DFT results

Li2HfF6 in P-31m, no. 162 by G0W0+BSE → ground-state direct-exciton binding energy 3.282 eV, energy of the lowest optically active exciton 9.943 eV, real part of the complex refractive index at 589 nm with excitonic effects 1.491